crystal  symmetry  system  method  remark  result
ordered Hf2CoNiSi0.5Ge3.5  Cm, monoclinic  -  SevenNet-l3i5 (machine-learned potential)  -  bulk modulus B0 116 GPa
Au5Cu7  C2/m, monoclinic  neutral missing Cu atom (site 3 of 4), 36-atom host supercell, Cu-rich regime  HSE06  doubtful: it includes the strain energy of another functional's geometry  E_f 0.9 eV
Ag3AuO6  P1, triclinic  -  HSE06  -  calculated band gap Eg 1.9 eV
LiLa2FeO6  R-3, rhombohedral  Ag on the Fe site, 1 in every 4 substituted  DD-r²SCANH  not the ground state  calculated widest gap in the density of states around EF 2.454 eV; calculated E_gap (HOMO-LUMO) 2.454 eV; total spin moment per cell 9 μ_B; highest spin magnetic moment among all atomic sites 2.676 μ_B
Ti2Pd2GaBi(110) surface  I-42d, tetragonal  6.5 Å thin film  r²SCAN+D3(BJ)  -  WF 4.1 eV
LaRhPdSi2(100) surface  I-4m2, tetragonal  6.2 Å thin film  r2SCAN  -  average nearest-neighbour interatomic distance 2.530 angstrom; geometric slab thickness excluding atomic radii 4.430 angstrom; shortest interatomic distance d_min 2.350 angstrom
Ir4Cu3O12  Im-3, cubic  Sn on the Cu site, 1 in every 6 substituted  PBEsol  -  substitution energy -1.5 eV
SrCu7O12  Im-3, cubic  neutral missing Cu atom (4-fold site), 40-atom simulation cell, with respect to the elemental phases  PBEsol  -  E_f 5.1 eV
NbV2C2  R-3m  -  HSE06  -  D(E) averaged from about 0.4 eV below to about 0.4 eV above EF 0.394 states/eV per atom
ZrIr2(001) surface  I4_1/amd, tetragonal  6.2 Å thin film  MGGAC  -  D(E) averaged from about 0.2 eV below to about 0.2 eV above EF 0.973 states/eV per atom
Au6Ag2Ge(010) surface  Cmmm, orthorhombic  14.1 Å thin film  PET-OMat-S (machine-learned potential)  -  surface energy γ 0.8 J/m²
Rb3TeF  Pm-3m, cubic  -  PBEsol  -  GH 12.83 GPa; isotropic Young's modulus in the Voigt–Reuss–Hill (VRH) scheme 31.79 GPa; elastic tensor component C11 41.43 GPa; elastic tensor component C12 9.77 GPa; elastic tensor component C44 11.14 GPa; isotropic Poisson ratio (VRH) 0.239
RuRh(10-10) surface  P-3m1, trigonal  9.3 Å thin film  PBEsol  -  WF 5.0 eV
VWGe4  P4/mmm, tetragonal  -  PBEsol+DMFT  -  maximum PM-phase persistent d-shell moment 0.271 μ_B; maximum instantaneous local moment of a d shell 1.876 μ_B; mass enhancement m*/m 1.160
SrMg4(100) surface  I4/m, tetragonal  10.8 Å thin film  vdW-DF-cx  doubtful: the cells may differ in a second way, such as a distortion that only some of them made, so their differences needn't come from the stated change  WF 1.8 eV
cubic pyrochlore calcium pyroniobate  -  Te on the Ca site, 1 in every 8 substituted  HSE06  -  unit cell dimension a 10.45 angstrom; average bond length at the dopant site (2 nearest neighbors) 2.151 angstrom; change in average atomic volume 1.039 %